Simulation summary

| crystal | space group | case | method | remark | result |
|---|---|---|---|---|---|
| a regular Ga-O bond near the interface of amorphous Al2O3 on amorphous In3GaZn2O8 | - | 0.4 Å into the amorphous Al2O3 from interface 1, total charge 0, reaction: Ga-O + HF → Ga-F + H-O | r²SCAN + transition-state theory with a kT/h prefactor | one path at one site in one model; not checked against measurements | log10 k_f (k_f in s⁻¹, ZPE-corrected) at 125 °C 9.9; log10 k_f (k_f in s⁻¹, ZPE-corrected) at 400 °C 11.4 |
| Mg/O co-substituted wurtzite AlN (2.08% of cation sites Mg, 2.08% of anion sites O) | - | single-domain, fully relaxed Al47MgN47O supercell, one special quasi-random structure | DFT (LDA) | the same calculation in r2SCAN+rVV10 missed its lab check | piezoelectric strain coefficient d33 6.2 pm/V; piezoelectric strain coefficient d31 -2.6 pm/V; piezoelectric strain coefficient d15 -3.2 pm/V; substrate-clamped piezoelectric response d33,f along c 4.62 pm/V |
| Hf2Si2O5N2 in the amorphous state | - | reaction Si-N + NH3 → Si-NH2 + H-N of one molecule with one Si-N bond, for one 1.78 Å bond between the attacked Si (bound to 2 O, 2 N) and the leaving N (bound to 1 Si, 3 Hf, at 98°, 112° and 136° to the bond), selected for a low-energy transition state | rev-vdW-DF2 on r²SCAN+rVV10 geometries | barely checked against measurements; a learned potential made the glass; probably about 0.2 eV too low, to judge by coupled cluster on molecules; the search is unsure in glasses with a metal; the highest of 2 saddles; a higher saddle may lie on the way | energy of the transition state with respect to the separated reactants (free molecule and glass) -0.01 eV |
| bare tungsten(110) | - | tetrakis(dimethylamido)hafnium adsorbed on a full inhibitor layer of butanal (bound by butanal → C4H7O* + ½ H2; 4.0 per nm²), less one molecule per cell,, surface cell area 1.48 nm² | r²SCAN+rVV10 | - | closest H···W contact, H of the molecule to W of the surface 2.32 Å; elevation of the precursor's Hf above the highest non-hydrogen atom of the undisturbed layer 1.0 Å; sum of the Bader net atomic charges over the adsorbed molecule 0.08 e |
| the gas-phase reaction Mo(NtBu)2F2 → Mo(NtBu)2F + F | - | - | a collision-limit estimate on r²SCAN-D4//PBE0-D3(BJ) | not checked against measurements | log10 of the upper limit to the high-pressure-limit rate constant (s⁻¹) at 200 °C -41.9; log10 of the upper limit to the high-pressure-limit rate constant (s⁻¹) at 300 °C -31.5; log10 of the upper limit to the high-pressure-limit rate constant (s⁻¹) at 400 °C -24.1 |
| oxygen vacancy, low-density amorphous InGaZnO4, 4.75 g/cc | - | S1 (168-atom structural model) | HISS | a learned potential made the glass; not checked against measurements | E_C − ε(+2/0) with each charge state at its lowest-energy site 0.61 eV |
| decomposition of HfNCl* to HfN* and Cl* on the Hf/N-terminated (100) surface of HfN | - | - | rev-vdW-DF2 | the program warned about an electronic state | TS Hf···Cl distance (bond cleavage) 3.82 Å; ν‡ (magnitude of the imaginary frequency, fixed slab) 22 cm⁻¹; net Bader charge of the adsorbate at the transition state -1.10 e; ZPE correction to E_a,fwd -0.01 eV |
| ScCu2 | I4/mmm | - | r²SCAN + spin-orbit coupling | not checked against measurements | Fermi surface area (both spin channels included) 21.9 Å⁻²; average carrier speed at the Fermi level 6.30 ×10⁵ m/s; g(E_F), electronic density of states per atom at the Fermi level 0.367 states/(eV atom) |